With DFT (r2SCAN), we obtain for an H atom (neighbours Ga at 1.60 Å (which has 3 O), In at 2.05 Å (5 O), Ga at 2.12 Å (4 O); nearest O at 2.47 and 2.47 Å) at an O vacancy holding one H (charge +1; as H on metal; the missing O was bonded to 1 In and 2 Ga; nearest metals Ga at 1.8 Å, Ga at 1.9 Å, In at 2.1 Å, Ga at 3.0 Å and Ga at 3.3 Å) in amorphous InGaO_x (In/Ga = 1/2) (remark: such values missed their lab check, which had only other elements; a learned potential made the glass) a ²H quadrupole coupling constant C_Q of 0.075 MHz and an EFG asymmetry parameter η of 0.46.
With HSE06 on r2SCAN geometries, we obtain for an H atom (of a hydroxyl; nearest O at 0.977 and 1.90 Å; its O has Ga at 1.92 Å (which has 4 O), Ga at 1.98 Å (4 O)) at interstitial H (charge +1; as a hydroxyl; nearest metals Ga at 2.4 Å, Ga at 2.5 Å, Ga at 2.5 Å, Ga at 2.6 Å and In at 3.2 Å) in amorphous InGaO_x (In/Ga = 1/1) (remark: such values missed their lab check, which had only other elements; a learned potential made the glass) a ²H quadrupole coupling constant C_Q of 0.257 MHz and an EFG asymmetry parameter η of 0.07.
Calculations on an H atom (neighbours In at 1.85 Å (which has 5 O), In at 2.02 Å (5 O); nearest O at 2.54 and 2.71 Å) at an O vacancy holding one H (charge -1; as H on metal; the missing O was bonded to 4 In; nearest metals In at 1.9 Å, In at 2.2 Å, In at 2.4 Å, In at 2.4 Å and In at 3.4 Å) in amorphous-phase In2O3 with HSE06 on r2SCAN geometries (remark: such values missed their lab check, which had only other elements; a learned potential made the glass; it may ionize in a larger cell; metals trap two of the electrons, and in HSE06 such forms are almost never as stable as charge +1; includes a lasting rearrangement of the glass; the sign means little, as η is near 1) yield a ²H quadrupole coupling constant C_Q of 0.036 MHz and an EFG asymmetry parameter η of 0.98.
Calculations on an H atom (of a hydroxyl; nearest O at 0.967 and 2.35 Å; its O has In at 2.18 Å (which has 6 O), In at 2.19 Å (6 O)) at an O vacancy holding two H (charge +2; as one H on metal and a hydroxyl; the missing O was bonded to 1 Ga and 2 Zn; nearest metals Ga at 1.9 Å, Zn at 2.0 Å, Zn at 2.5 Å, Ga at 3.3 Å and Zn at 3.4 Å) in amorphous In-Ga-Zn oxide (In:Ga:Zn = 1:1:2) with HSE06 on r2SCAN geometries (remark: such values missed their lab check, which had only other elements; a learned potential made the glass) yield a ²H quadrupole coupling constant C_Q of 0.301 MHz and an EFG asymmetry parameter η of 0.03.
Calculations on an H atom (neighbours Zn at 1.66 Å (which has 3 O), Ga at 1.74 Å (4 O); nearest O at 2.50 and 2.58 Å) at an O vacancy holding one H (charge -1; as H on metal; the missing O was bonded to 1 In, 1 Ga and 1 Zn; nearest metals In at 1.9 Å, Ga at 2.0 Å, Zn at 2.4 Å, In at 2.5 Å and Ga at 3.0 Å) in amorphous In-Ga-Zn oxide (In:Ga:Zn = 3:2:1) with HSE06 on r2SCAN geometries (remark: such values missed their lab check, which had only other elements; a learned potential made the glass; it may ionize in a larger cell; metals trap two of the electrons, and in HSE06 such forms are almost never as stable as charge +1; includes a lasting rearrangement of the glass) yield a ²H quadrupole coupling constant C_Q of 0.053 MHz and an EFG asymmetry parameter η of 0.58.
With DFT (r2SCAN), we obtain for an H atom (neighbours Ga at 1.59 Å (which has 4 O); nearest O at 2.54 and 2.71 Å) at interstitial H (charge -1; as H on metal; nearest metals Ga at 1.6 Å, Zn at 2.5 Å, Zn at 3.0 Å, Zn at 3.1 Å and Zn at 3.2 Å) in amorphous GaZnO_x (Ga/Zn = 2/1) (remark: such values missed their lab check, which had only other elements; a learned potential made the glass; usually not the lowest form at this charge) a ²H quadrupole coupling constant C_Q of 0.067 MHz and an EFG asymmetry parameter η of 0.08.
With DFT (r2SCAN), we obtain for an H atom (neighbours Zn at 1.57 Å (which has 3 O), In at 1.91 Å (6 O), Zn at 2.12 Å (4 O); nearest O at 2.28 and 2.47 Å) at interstitial H (charge -1; as H on metal; nearest metals Zn at 1.6 Å, In at 1.9 Å, Zn at 2.1 Å, Zn at 2.6 Å and Zn at 3.2 Å) in amorphous InZnO_x (In/Zn = 1/2) (remark: such values missed their lab check, which had only other elements; a learned potential made the glass; usually not the lowest form at this charge) a ²H quadrupole coupling constant C_Q of 0.084 MHz and an EFG asymmetry parameter η of 0.19.
With DFT (r2SCAN), we obtain for an H atom (neighbours Ga at 1.61 Å (which has 4 O), Ga at 2.03 Å (3 O); nearest O at 2.47 and 2.53 Å; H at 2.19 Å) at an O vacancy holding two H (charge 0; as two H on metals; the missing O was bonded to 2 Ga and 1 Zn; nearest metals Ga at 1.8 Å, Ga at 1.9 Å, Zn at 2.4 Å, Zn at 2.6 Å and Ga at 3.4 Å) in amorphous GaZnO_x (Ga/Zn = 1/1) (remark: such values missed their lab check, which had only other elements; a learned potential made the glass; includes a lasting rearrangement of the glass) a ²H quadrupole coupling constant C_Q of 0.080 MHz and an EFG asymmetry parameter η of 0.15.
Calculations on an H atom (neighbours In at 1.89 Å (which has 4 O), In at 2.09 Å (5 O); nearest O at 2.65 and 2.69 Å) at an O vacancy holding two H (charge +2; as one H on metal and a hydroxyl; the missing O was bonded to 4 In; nearest metals In at 2.2 Å, In at 2.2 Å, In at 2.5 Å, Zn at 3.0 Å and In at 3.1 Å) in amorphous In-Ga-Zn oxide (In:Ga:Zn = 2:1:3) with LAK on r2SCAN geometries (remark: such values missed their lab check, which had only other elements; a learned potential made the glass; includes a lasting rearrangement of the glass) yield a ²H quadrupole coupling constant C_Q of 0.054 MHz and an EFG asymmetry parameter η of 0.06.
With HSE06 on r2SCAN geometries, we obtain for an H atom (neighbours In at 1.85 Å (which has 4 O), In at 2.03 Å (5 O); nearest O at 2.43 and 2.44 Å) at an O vacancy holding one H (charge -1; as H on metal; the missing O was bonded to 4 In; nearest metals In at 1.8 Å, In at 1.9 Å, In at 2.1 Å, In at 2.8 Å and Ga at 3.7 Å) in amorphous 5:1:3 indium-gallium-zinc oxide (remark: such values missed their lab check, which had only other elements; a learned potential made the glass; it may ionize in a larger cell; metals trap two of the electrons, and in HSE06 such forms are almost never as stable as charge +1) a ²H quadrupole coupling constant C_Q of 0.046 MHz and an EFG asymmetry parameter η of 0.49.
Calculations on an H atom (of a hydroxyl; nearest O at 0.973 and 2.18 Å; its O has Zn at 2.08 Å (which has 5 O), In at 2.23 Å (6 O), In at 2.28 Å (7 O)) at interstitial H (charge +1; as a hydroxyl; nearest metals Zn at 2.5 Å, In at 2.7 Å, Zn at 2.7 Å, In at 2.8 Å and Ga at 3.1 Å) in amorphous In-Ga-Zn oxide (In:Ga:Zn = 2:3:1) with LAK on r2SCAN geometries (remark: such values missed their lab check, which had only other elements; a learned potential made the glass; includes a lasting rearrangement of the glass) yield a ²H quadrupole coupling constant C_Q of 0.275 MHz and an EFG asymmetry parameter η of 0.03.
Calculations on an H atom (neighbours In at 1.83 Å (which has 4 O), In at 2.20 Å (5 O); nearest O at 2.75 and 2.78 Å) at an O vacancy holding one H (charge +1; as H on metal; the missing O was bonded to 3 In; nearest metals In at 2.0 Å, In at 2.3 Å, In at 2.3 Å, Zn at 3.0 Å and In at 3.4 Å) in amorphous InZnO_x (In/Zn = 5/1) with LAK on r2SCAN geometries (remark: such values missed their lab check, which had only other elements; a learned potential made the glass) yield a ²H quadrupole coupling constant C_Q of 0.047 MHz and an EFG asymmetry parameter η of 0.46.
Calculations on an H atom (of a hydroxyl; nearest O at 1.001 and 1.65 Å; its O has Ga at 1.89 Å (which has 5 O), Ga at 2.05 Å (5 O)) at interstitial H (charge +1; as a hydroxyl; nearest metals Ga at 2.4 Å, Ga at 2.4 Å, Zn at 2.6 Å, Zn at 2.7 Å and In at 2.8 Å) in amorphous 1:2:1 indium-gallium-zinc oxide with LAK on r2SCAN geometries (remark: such values missed their lab check, which had only other elements; a learned potential made the glass) yield a ²H quadrupole coupling constant C_Q of 0.184 MHz and an EFG asymmetry parameter η of 0.10.
Calculations on an H atom (neighbours In at 1.80 Å (which has 4 O), In at 2.17 Å (5 O); nearest O at 2.48 and 2.69 Å) at interstitial H (charge -1; as H on metal; nearest metals In at 1.8 Å, In at 2.2 Å, Zn at 2.4 Å, Ga at 3.1 Å and Ga at 3.3 Å) in amorphous-phase InGaZnO4 with HSE06 on r2SCAN geometries (remark: such values missed their lab check, which had only other elements; a learned potential made the glass; usually not the lowest form at this charge; includes a lasting rearrangement of the glass) yield a ²H quadrupole coupling constant C_Q of 0.057 MHz and an EFG asymmetry parameter η of 0.10.
With HSE06 on r2SCAN geometries, we obtain for an H atom (of a hydroxyl; nearest O at 0.972 and 2.09 Å; its O has Zn at 2.00 Å (which has 4 O), Zn at 2.08 Å (4 O), Zn at 2.10 Å (4 O)) at interstitial H (charge -1; as a hydroxyl; nearest metals In at 2.5 Å, Zn at 2.5 Å, Zn at 2.6 Å, Zn at 2.6 Å and Zn at 2.7 Å) in amorphous InZnO_x (In/Zn = 1/3) (remark: such values missed their lab check, which had only other elements; a learned potential made the glass; it may ionize in a larger cell; metals trap two of the electrons, and in HSE06 such forms are almost never as stable as charge +1; includes a lasting rearrangement of the glass) a ²H quadrupole coupling constant C_Q of 0.273 MHz and an EFG asymmetry parameter η of 0.05.
With LAK on r2SCAN geometries, we obtain for an H atom (of a hydroxyl; nearest O at 0.987 and 1.81 Å; its O has In at 2.19 Å (which has 5 O), In at 2.27 Å (6 O), In at 2.29 Å (6 O)) at interstitial H (charge +1; as a hydroxyl; nearest metals In at 2.6 Å, In at 2.7 Å, In at 2.8 Å, Zn at 3.0 Å and In at 3.1 Å) in amorphous InZnO_x (In/Zn = 1/1) (remark: such values missed their lab check, which had only other elements; a learned potential made the glass) a ²H quadrupole coupling constant C_Q of 0.231 MHz and an EFG asymmetry parameter η of 0.02.
With LAK on r2SCAN geometries, we obtain for an H atom (neighbours Ga at 1.59 Å (which has 4 O), Ga at 2.01 Å (4 O); nearest O at 2.35 and 2.37 Å) at an O vacancy holding one H (charge -1; as H on metal; the missing O was bonded to 3 Ga; nearest metals Ga at 1.5 Å, Ga at 1.7 Å, Ga at 2.0 Å, Ga at 3.1 Å and Ga at 3.3 Å) in amorphous-phase Ga2O3 (remark: such values missed their lab check, which had only other elements; a learned potential made the glass; metals trap two of the electrons) a ²H quadrupole coupling constant C_Q of 0.060 MHz and an EFG asymmetry parameter η of 0.48.
Calculations on an H atom (neighbours Zn at 1.63 Å (which has 3 O), Zn at 1.79 Å (3 O); nearest O at 2.55 and 2.68 Å) at an O vacancy holding one H (charge -1; as H on metal; the missing O was bonded to 4 Zn; nearest metals Zn at 1.6 Å, Zn at 1.8 Å, Zn at 1.8 Å, Zn at 2.3 Å and Zn at 3.1 Å) in amorphous 1:3:6 indium-gallium-zinc oxide with LAK on r2SCAN geometries (remark: such values missed their lab check, which had only other elements; a learned potential made the glass; metals trap two of the electrons, and in HSE06 such forms are almost never as stable as charge +1) yield a ²H quadrupole coupling constant C_Q of 0.070 MHz and an EFG asymmetry parameter η of 0.30.
Calculations on an H atom (neighbours Zn at 1.63 Å (which has 3 O), Zn at 1.73 Å (3 O); nearest O at 2.74 and 2.84 Å) at an O vacancy holding one H (charge +1; as H on metal; the missing O was bonded to 1 Ga and 3 Zn; nearest metals Zn at 1.9 Å, Zn at 1.9 Å, Ga at 2.4 Å, Zn at 3.0 Å and Ga at 3.4 Å) in amorphous 1:3:2 indium-gallium-zinc oxide with DFT (r2SCAN) (remark: such values missed their lab check, which had only other elements; a learned potential made the glass; the sign means little, as η is near 1) yield a ²H quadrupole coupling constant C_Q of 0.043 MHz and an EFG asymmetry parameter η of 0.97.
Calculations on an H atom (of a hydroxyl; nearest O at 1.012 and 1.61 Å; its O has In at 2.19 Å (which has 6 O), In at 2.22 Å (6 O), In at 2.25 Å (6 O)) at interstitial H (charge +1; as a hydroxyl; nearest metals In at 2.6 Å, In at 2.7 Å, In at 2.8 Å, In at 2.9 Å and In at 3.0 Å) in amorphous InZnO_x (In/Zn = 2/1) with DFT (r2SCAN) (remark: such values missed their lab check, which had only other elements; a learned potential made the glass) yield a ²H quadrupole coupling constant C_Q of 0.165 MHz and an EFG asymmetry parameter η of 0.06.
Calculations on an H atom (neighbours Ga at 1.75 Å (which has 4 O), In at 2.02 Å (5 O), In at 2.17 Å (5 O); nearest O at 2.45 and 2.57 Å) at an O vacancy holding one H (charge +1; as H on metal; the missing O was bonded to 2 In and 2 Ga; nearest metals Ga at 2.0 Å, In at 2.0 Å, In at 2.2 Å, Ga at 2.5 Å and Ga at 3.7 Å) in amorphous InGaO_x (In/Ga = 2/1) with DFT (r2SCAN) (remark: such values missed their lab check, which had only other elements; a learned potential made the glass) yield a ²H quadrupole coupling constant C_Q of -0.040 MHz and an EFG asymmetry parameter η of 0.22.
Calculations on an H atom (of a hydroxyl; nearest O at 0.989 and 1.72 Å; its O has Ga at 1.91 Å (which has 4 O), Zn at 2.19 Å (4 O), In at 2.37 Å (6 O)) at interstitial H (charge +1; as a hydroxyl; nearest metals Ga at 2.3 Å, Zn at 2.3 Å, Ga at 2.4 Å, Ga at 2.5 Å and In at 2.8 Å) in amorphous 1:4:1 indium-gallium-zinc oxide with DFT (r2SCAN) (remark: such values missed their lab check, which had only other elements; a learned potential made the glass) yield a ²H quadrupole coupling constant C_Q of 0.215 MHz and an EFG asymmetry parameter η of 0.04.
With LAK on r2SCAN geometries, we obtain for an H atom (of a hydroxyl; nearest O at 0.975 and 2.21 Å; its O has Zn at 2.02 Å (which has 4 O), Zn at 2.06 Å (5 O), Zn at 2.06 Å (4 O)) at interstitial H (charge +1; as a hydroxyl; nearest metals Zn at 2.4 Å, Zn at 2.4 Å, Zn at 2.5 Å, Zn at 2.6 Å and Zn at 2.8 Å) in amorphous GaZnO_x (Ga/Zn = 1/5) (remark: such values missed their lab check, which had only other elements; a learned potential made the glass; includes a lasting rearrangement of the glass) a ²H quadrupole coupling constant C_Q of 0.272 MHz and an EFG asymmetry parameter η of 0.02.
Calculations on an H atom (neighbours Zn at 1.64 Å (which has 3 O), Zn at 1.78 Å (5 O); nearest O at 2.54 and 2.69 Å) at interstitial H (charge -1; as H on metal; nearest metals Zn at 1.6 Å, Zn at 1.8 Å, Zn at 2.7 Å, Zn at 3.0 Å and Ga at 3.1 Å) in amorphous 1:1:4 indium-gallium-zinc oxide with DFT (r2SCAN) (remark: such values missed their lab check, which had only other elements; a learned potential made the glass; usually not the lowest form at this charge) yield a ²H quadrupole coupling constant C_Q of 0.051 MHz and an EFG asymmetry parameter η of 0.62.
With DFT (r2SCAN), we obtain for an H atom (of a hydroxyl; nearest O at 0.973 and 2.21 Å; its O has Zn at 2.06 Å (which has 4 O), Zn at 2.15 Å (4 O), In at 2.25 Å (6 O)) at interstitial H (charge +1; as a hydroxyl; nearest metals Zn at 2.4 Å, Zn at 2.5 Å, In at 2.6 Å, Ga at 2.6 Å and Ga at 2.8 Å) in amorphous 4:1:1 indium-gallium-zinc oxide (remark: such values missed their lab check, which had only other elements; a learned potential made the glass) a ²H quadrupole coupling constant C_Q of 0.279 MHz and an EFG asymmetry parameter η of 0.02.
With LAK on r2SCAN geometries, we obtain for an H atom (neighbours Zn at 1.68 Å (which has 3 O), In at 1.92 Å (5 O); nearest O at 2.70 and 2.81 Å) at an O vacancy holding one H (charge -1; as H on metal; the missing O was bonded to 2 In and 2 Zn; nearest metals Zn at 1.9 Å, In at 2.2 Å, In at 2.3 Å, Zn at 2.3 Å and Zn at 3.0 Å) in amorphous 3:1:1 indium-gallium-zinc oxide (remark: such values missed their lab check, which had only other elements; a learned potential made the glass; it may ionize in a larger cell; metals trap two of the electrons, and in HSE06 such forms are almost never as stable as charge +1) a ²H quadrupole coupling constant C_Q of 0.069 MHz and an EFG asymmetry parameter η of 0.15.